First-principles data

LuRh (Pm-3m) was studied in r2SCAN, where its net magnetization equals 0.00 Bohr magnetons per atom.